Calculated properties

According to r2SCAN, the point defect V_Pt (q = 0) in Pt2Al3 (P-3m1) (Al-rich limit, 45-atom supercell) has an energy of formation of 0.6 eV.